Computed values

Ta4H3Se2S6 in P-6m2 | DFT-r2SCAN | modulus of elasticity in shear: 27 GPa | E-modulus: 66 GPa
Mg7Zn4GeO12 in P3m1 | r2SCANh | calculated bandgap energy: 2.4 eV